First-principles data

H-passivated Si(110), reaction SiHCl3(g) + H* → SiHCl2* + HCl(g) (exchange with a surface group; the two bonds swap partners) at a surface Si atom, 1.25 nm² cell by transition-state theory on ωB97M-V//r²SCAN+rVV10 (remark: not checked against measurements) => log10 of the rate of crossing the barrier in s⁻¹ (from the gas at 1 Torr, per free site, 400 °C) -16.8, log10 of the rate of crossing the barrier in s⁻¹ (from the gas at 1 Torr, per free site, 600 °C) -12.4, log10 of the rate of crossing the barrier in s⁻¹ (from the gas at 1 Torr, per free site, 800 °C) -9.6, log10 of the rate of crossing the barrier in s⁻¹ (from the gas at 1 Torr, per free site, 1000 °C) -7.7, log10 of the rate constant of crossing the barrier in s⁻¹ (from the adsorbed state, 400 °C) -8.0, log10 of the rate constant of crossing the barrier in s⁻¹ (from the adsorbed state, 600 °C) -3.3
hydroxylated α-cristobalite SiO₂(101) with 4.9 single silanols per nm², reaction Hf-O-H* + InMe3 → Hf-O-InMe2* + CH4 (next cycle's ligand exchange; following O-H* + HfCl4 → O-HfCl3* + HCl and then O-HfCl3* + H2O → O-HfCl2(OH)* + HCl and then O-HfCl2(OH)* + H2O → O-HfCl(OH)2* + HCl and then O-HfCl(OH)2* + H2O → O-Hf(OH)3* + HCl; the grafted Hf is bonded to one O and one OH of the surface), 1.63 nm² cell by transition-state theory on r²SCAN+rVV10 (remark: this method missed its lab check on barriers) => log10 of the rate of crossing the barrier in s⁻¹ (from the gas at 1 Torr, per free site, 100 °C) 3.7, log10 of the rate of crossing the barrier in s⁻¹ (from the gas at 1 Torr, per free site, 200 °C) 2.8, log10 of the rate of crossing the barrier in s⁻¹ (from the gas at 1 Torr, per free site, 300 °C) 2.2, log10 of the rate of crossing the barrier in s⁻¹ (from the gas at 1 Torr, per free site, 400 °C) 1.8, log10 of the rate constant of crossing the barrier in s⁻¹ (from the adsorbed state, 100 °C) 5.0, log10 of the rate constant of crossing the barrier in s⁻¹ (from the adsorbed state, 200 °C) 6.5
otherwise H-covered Si(001) with a (2×1) reconstruction, reaction SiH3Cl(g) → SiH3* + Cl* (dissociative adsorption; SiH3 goes to the Ge atom and Cl to the Si atom) at the two atoms of one dimer (bare Si and bare Ge), 2.36 nm² cell by transition-state theory on r²SCAN+rVV10 (remark: this method missed its lab check on barriers) => log10 of the rate of crossing the barrier in s⁻¹ (from the gas at 1 Torr, per free site, 400 °C) 2.9, log10 of the rate of crossing the barrier in s⁻¹ (from the gas at 1 Torr, per free site, 600 °C) 2.7, log10 of the rate of crossing the barrier in s⁻¹ (from the gas at 1 Torr, per free site, 800 °C) 2.6, log10 of the rate of crossing the barrier in s⁻¹ (from the gas at 1 Torr, per free site, 1000 °C) 2.6, log10 of the rate constant of crossing the barrier in s⁻¹ (from the adsorbed state, 400 °C) 10.4, log10 of the rate constant of crossing the barrier in s⁻¹ (from the adsorbed state, 600 °C) 10.7